Calculated properties

With r2SCAN, we obtain for HfTiZn in P4/nmm an average volume per atom of 18 Å³ per atom.
Calculations on Ca4N2ClI in R-3m with PBEsol yield a K_0 of 60 GPa.
With PET-OMAD-S (machine-learned potential), we obtain for TaZr3 in Pmm2 a ΔH_f of 0.1 eV per atom.
Calculations on Sc2TeS in P63/mmc ((0001)-plane biaxial strain: -3.6%, cell clamped out of plane) with LDA yield a calculated VBM–CBM gap of 0.0 eV.
With r2SCAN, we obtain for LuAlSi2 in P-3m1 a ρ_ph(300 K) in the ab plane of 17.53 μΩ·cm, a phonon-limited electrical resistivity ρ_c at 300 K of 81.47 μΩ·cm, a total EPC strength λ of 0.391 and a mean free path of electrons at 300 K of 9.562 nm.
With LDA, we obtain for Sc2PBi in P63/mmc (at a pressure of 2 GPa) a lowest zone-center optical phonon frequency (negative if imaginary) of 57.29 1/cm.
With MVS, we obtain for Ti2Ru4NiAl3 in P4mm an electronic density of states near the Fermi level (within about 0.2 eV) of 0.436 states/eV per atom.
With PBEsol, we obtain for Cs2HgBr3Cl in Cm (remark: doubtful: it relaxed to a cell whose proportions differ from the given one's by over 8%; without LO-TO splitting) a highest phonon wavenumber at q = 0 (without LO–TO splitting) of 267 1/cm.
Calculations on Pb4SnS3Se2 in I4mm with PBEsol yield an average volume per atom of 26 Å³ per atom.
With PBEsol+D3(BJ), we obtain for CSe2 in Cmce (at 4.5 GPa) a lowest zone-center optical phonon frequency (negative if imaginary) of 68.14 1/cm.
With HSE06, we obtain for WRu3Al2 in P4/mmm a calculated VBM–CBM gap of 0.0 eV.
Calculations on Ga2Al3P3As2 in Imm2 with PBEsol yield a directionally averaged hole effective mass (harmonic mean) of 0.284 m_e, a modulus of rigidity (Hill average) of 45.31 GPa, an E_Hill of 114.3 GPa, a Poisson's ratio (Hill) of 0.261 and an empirical-model Hv of 6.842 GPa.